{"compound": "SrTiO3 glass", "system": "reaction Sr-O + H2 → Sr-H + H-O of one molecule with one Sr-O bond, typical Sr–O bond of 2.59 Å, with 7 O around the attacked Sr and 1 Ti plus 3 Sr on the leaving O, at angles of 89°, 97° and 110° to the bond, reactant complex", "method": "r2SCAN+rVV10", "remark": "a learned potential made the glass; other bonds change too", "d(Sr–O) between the attacked and leaving atoms [Å]": 2.74, "distance between the attacked Sr and the attacking H of the molecule [Å]": 2.51, "attacking hydrogen–transferred hydrogen separation [Å]": 0.76, "separation between the departing oxygen and the hydrogen being transferred [Å]": 2.29}